Calculated properties

| formula | system | functional | remark | result |
|---|---|---|---|---|
| non-crystalline SiO2 with 4.1 surface OH per nm² | reaction O-SiH(NMe2)2* → O-SiH(NMeCH2)* + HNMe2 (hydrogen transfer between ligands; following O-H* + SiH(NMe2)3 → O-SiH(NMe2)2* + HNMe2; the grafted Si is bonded to one O of the surface), surface supercell of 1.45 nm² | ωB97M-V//r²SCAN+rVV10 | not checked against measurements; one patch of a glass that a learned potential made | activation barrier 2.66 eV |
| H-terminated Si(110) (one H per surface Si atom) | etch step (*Si)(*SiH)2SiH + HF(g) → (*SiH)2SiHF + *SiH (HF breaking the Si-Si back bond), in-plane cell area of 1.25 nm² | r²SCAN+rVV10 | this method missed its lab check on barriers | activation barrier (from the adsorbed state) 1.82 eV; transition-state energy (relative to the separated reactants) 1.69 eV; reverse barrier 2.34 eV |